DFT results

Q: What does PET-OMat-S (machine-learned potential) give for LaPtCu2 [R3m]?
A: The volume is 20 Å³ per atom.

Task: estimate the r²SCAN+rVV10 result for trigonal GeIBr [P3m1] (1/1 SL).
Answer: volume 32 Å³ per atom

Q: What does DFT-r2SCAN give for rhombohedral Ir₃Ni₂ [R-3m]?
A: The volume is 13 Å³ per atom.

Task: estimate the DFT-PBEsol result for monoclinic Cu₄TiGeSe₃S₃ [Cm] (1/1 SL).
Answer: volume 19 Å³ per atom